DFT results

Task: estimate the HSEsol result for clinoenstatite (MgSiO3) (under biaxial strain of -0.8% in the (010) plane).
Answer: calculated smallest direct gap 6.677 eV
When unstrained MgSiO3 (enstatite, Pbca) is measured, the band gap is 8.8 eV (300 K, normal-incidence specular reflectance).

Q: What does DFT-PBE give for orthorhombic LiCuInS3 (Imm2, #44) (external pressure of 6 GPa)?
A: The lattice constant a is 3.425 Å, the lattice constant b is 4.417 Å, the lattice constant c is 13.91 Å, the density is 4.444 g/cm³, the mean distance to the nearest neighbour is 2.350 Å and the shortest distance from Cu to its first shell of neighbours is 2.214 Å.

Task: estimate the PET-OMat-S (machine-learned potential) result for trigonal AlBNP (P3m1, #156) (under biaxial strain of +1% in the (0001) plane).
Answer: volume 11.8 Å³/atom

Q: What does DFT-r2SCAN give for tetragonal W2Si3C5 (I-4m2, #119) (under biaxial strain of -2% in the (001) plane) (remark: doubtful)?
A: The energy relative to the unstrained cell is 11.59 meV/atom.

Q: What does DFT-PBEsol give for orthorhombic LaAg2 (Imma, #74) (under biaxial strain of +1% in the (010) plane)?
A: The volume is 23.4 Å³/atom.

Q: What does rev-vdW-DF2 give for trigonal Ga2YB3As6 (P3m1, #156) (in the Ga2InB3As6 lattice)?
A: The density of states within about 0.4 eV of the Fermi level is 0.506 states/eV per atom.

Q: What does DFT-PBE give for tetragonal LaAgPbSb (P4/nmm, #129) (under biaxial strain of +4.5% in the (110) plane)?
A: The volume is 29.1 Å³/atom.

Q: What does PBE+D3 give for Mg2PCl (R3m)?
A: The shear modulus (Hill average) is 11.36 GPa, the Young's modulus (Hill average) is 30.58 GPa, the elastic constant C11 is 72.09 GPa, the elastic constant C12 is 40.33 GPa and the elastic constant C13 is 18.70 GPa.

Q: What does DFT-HSE06 give for orthorhombic ordered Ge0.375Si0.625 (Pmm2, #25) (under biaxial strain of +1.5% in the (001) plane) (remark: doubtful: the step to a band edge, which was taken from another method's bands, may not hold here)?
A: The calculated smallest direct gap is 0.983 eV.

Task: estimate the rev-vdW-DF2 result for trigonal SnMoSe4 (P3m1, #156).
Answer: lattice constant a 3.628 Å, lattice constant c 12.32 Å, density 6.274 g/cm³ and mean distance to the nearest neighbour 2.642 Å

Task: estimate the PET-MAD-S 1.6 (machine-learned potential) result for W3MoO12 (I4mm) (at 4 GPa).
Answer: volume 13.6 Å³/atom

Task: estimate the DFT-PBE result for orthorhombic InAlPSb (Pmm2, #25) (shear strain of +1.5% between the [010] and [100] directions).
Answer: calculated band gap 0.21 eV

Q: What does SevenNet-0 (machine-learned potential) give for orthorhombic VIr2TaO8 (Cmm2, #35)?
A: The shear modulus (Hill average) is 58.84 GPa, the Young's modulus (Hill average) is 161.9 GPa, the Poisson's ratio (Hill average) is 0.376, the longitudinal speed of sound in a polycrystal is 5.687 km/s, the transverse speed of sound in a polycrystal is 2.534 km/s and the elastic Debye temperature is 380.0 K.

Q: What does DFT-r2SCAN give for orthorhombic GaInZr2N4 (Cmmm, #65)?
A: The density of states within about 0.2 eV of the Fermi level is 0.246 states/eV per atom.

Q: What does MACE-MPA-0 (machine-learned potential) give for monoclinic Y3Sc4InN8 (Pm, #6) (external pressure of 3 GPa)?
A: The volume is 12.7 Å³/atom.

Q: What does DFT-PBEsol give for Na3CuO3 (P42/mnm) (-0.75% biaxial strain in the (110) plane) (remark: doubtful)?
A: The hole mass (harmonic mean over directions) is 8.617 m_e.